DFT results

r2SCAN gives La2Cu2Ag3 (No. 12) an E_form of -0.18 eV/atom. r2SCAN predicts that Ti4GaGeN2 (No. 187) has an E_form of -1.31 eV/atom. r2SCAN+rVV10 gives Tl3RhCl7 (Cm) an E_form of -1.00 eV/atom. r2SCAN+U predicts that CaNi2O(PO4)2 (No. 62) has an E_form of -2.15 eV/atom. r2SCAN predicts that CeY2N3 (No. 164) has an E_form of -1.86 eV/atom. r2SCAN gives Ta4Nb3 (No. 166) an E_form of 0.00 eV/atom. r2SCAN+U gives CuCr3O8 (C2/m) an E_form of -1.69 eV/atom. r2SCAN+rVV10 gives Rb5ClF4 (C2/m) an E_form of -2.76 eV/atom.